DFT results

r2SCAN meta-GGA run on Zr4NbCN4 (R3m), +1.2% biaxial strain in the (0001) plane finished: out-of-plane strain normal to (0001) = -0.844 %
r2SCAN meta-GGA run on LaYSn2Sb2O12 (P31m), +2.25% biaxial strain in the (0001) plane finished: out-of-plane strain normal to (0001) = -2.648 %
r2SCAN+rVV10 run on ScGeSbSe4 (R3m), +0.8% biaxial strain in the (0001) plane finished: out-of-plane strain normal to (0001) = -0.843 %
r2SCAN meta-GGA run on Ti2InN MAX phase, +3% biaxial strain in the (0001) plane finished: out-of-plane strain normal to (0001) = -2.309 %
r2SCAN meta-GGA run on Hf2CSe (P63/mmc), +2.4% biaxial strain in the (0001) plane finished: out-of-plane strain normal to (0001) = -1.385 %
DFT (PBEsol) run on MnCo3 (P6_3/mmc), -2% biaxial strain in the (0001) plane finished: out-of-plane strain normal to (0001) = 1.148 %
r2SCAN meta-GGA run on ordered Sn0.4Si0.2Ge0.4 (R3m), +1.2% biaxial strain in the (0001) plane finished: out-of-plane strain normal to (0001) = -0.567 %
r2SCAN meta-GGA run on ZrSiC2 (P3m1), +1.5% biaxial strain in the (0001) plane finished: out-of-plane strain normal to (0001) = -1.120 %
HSE06 hybrid DFT run on NaNbS2 (P-6m2), -2% biaxial strain in the (0001) plane finished: out-of-plane strain normal to (0001) = 0.923 %
HSE06+D3 run on ZrS2 (P6_3mc), +0.5% biaxial strain in the (0001) plane finished: out-of-plane strain normal to (0001) = -0.233 %
r2SCAN meta-GGA run on In7GaP5Sb3 (R3m), +0.75% biaxial strain in the (0001) plane finished: out-of-plane strain normal to (0001) = -0.415 %
r2SCAN+rVV10 run on Ge3S2Te4 (P3m1), +1% biaxial strain in the (0001) plane finished: out-of-plane strain normal to (0001) = -0.773 %